Calculated properties

ScY2N3 [Immm] by DFT (r2SCAN) -> hole effective mass (harmonic mean over directions) 0.380 m₀
RbRhSe2 [R-3m] by DFT (r2SCAN) -> hole effective mass (harmonic mean over directions) 1.123 m₀
monoclinic SnSrS$_{2}$ [Cm] by mBJ -> hole effective mass (harmonic mean over directions) 0.192 m₀
monoclinic TiSrBaSe$_{4}$ [P2$_{1}$/m] by TASK (remark: doubtful) -> hole effective mass (harmonic mean over directions) 0.831 m₀